Q: What does r2SCAN give for Ag3 Ca1 Pd2 in No. 191?
A: The unsigned quadrupole coupling constant (QCC) of Pd is 61.8 MHz, the highest nuclear quadrupole resonance frequency of palladium is 18.6 MHz, the V<sub>zz</sub>(Ag) is 9.75 ×10²¹ V/m² and the silver electric field gradient (EFG) asymmetry parameter is 0.53.

Q: What does r²SCAN+U give for Sr2CoPdO6 in P-1?
A: The band gap pressure coefficient is 9.5 meV/GPa, the calculated volumetric deformation potential of the energy gap is -1.11 eV, the calculated a<sub>V</sub> (lowest direct gap) is -1.89 eV, the d ln M/d ln V is 0.55 and the bulk modulus under hydrostatic loading is 116 GPa.